Sr2CoH5 (strontium cobalt hydride) (I4mm) was studied in HSE06, where its calculated band gap equals 0.91 eV.
TlSiTe2 (I-42m) was studied in HSE06, where its calculated band gap equals 1.75 eV.
SrMgGe (strontium magnesium germanide) (Pnma) was studied in HSE06, where its calculated band gap equals 0.37 eV.
Within HSE06, AgAl2Te3Br (Cm) is found to have a calculated band gap of 2.11 eV.
GdScCu4 intermetallic (Pmma) was studied in PBE, where its calculated band gap equals 0.00 eV.
Within DD-r2SCANH, KSiBO4 (C2) is found to have a calculated band gap of 9.08 eV.
Within DD-r2SCANH with spin-orbit coupling, CaPb2TeO6 (R-3) is found to have a calculated band gap of 4.70 eV.
InAlCm2O6 (P21/c) was studied in HSE06, where its calculated band gap equals 4.91 eV.
Li3AlP2 (Cmce) was studied in r2SCANh, where its calculated band gap equals 2.35 eV. In experiments on it, the band gap is 2.75 eV (orthorhombic, approximate value).
B2O3 (Fmm2) was studied in HSE06, where its calculated band gap equals 7.19 eV. Experiment gives B2O3 (amorphous) an optical gap of 7.2 eV (UV absorption edge).
Within HSE06+D3, SnHfSe2S (Pnma) is found to have a calculated band gap of 1.09 eV.
Within HSE06, NaAuO2 (Pmmm) is found to have a calculated band gap of 2.49 eV.
CH4O2Se (P-1) was studied in r2SCAN+rVV10, where its calculated band gap equals 4.01 eV.
PKU-5 (Al4B6O15) was studied in r2SCAN0, where its calculated band gap equals 8.96 eV.
Cs2NaAuF6 (cesium sodium gold fluoride) (I4/mmm) was studied in HSE06, where its calculated band gap equals 3.25 eV.
Within r2SCAN, LaAuSn (P-6m2) is found to have a calculated band gap of 0.00 eV.
Mg38O38S3 (P2) was studied in r2SCAN+rVV10, where its calculated band gap equals 2.24 eV.
CaHfTa2O8 (calcium hafnium tantalum oxide) (P2) was studied in HSE06, where its calculated band gap equals 5.83 eV.
NiAs-type SnPt was studied in r2SCAN, where its calculated band gap equals 0.00 eV. In experiments on it, the band gap is 0 eV (B8_1, a metal, no gap).
ordered Mg0.25Zn0.75Se (P-4m2) was studied in an optimally tuned hybrid with spin-orbit coupling, where its calculated band gap equals 3.36 eV.
Mn4TaS8 (manganese tantalum sulfide) (Cm) was studied in r2SCAN, where its calculated band gap equals 0.06 eV.
Within r2SCANh, CdAlPS (Pmn21) is found to have a calculated band gap of 3.00 eV.
Within HSE06, Cs3SeS2 (P-62m) is found to have a calculated band gap of 2.11 eV.
Nd2Rh3Ge5 (neodymium rhodium germanide) (Ibam) was studied in PBE (remark: 4f levels left out), where its calculated band gap equals 0.00 eV.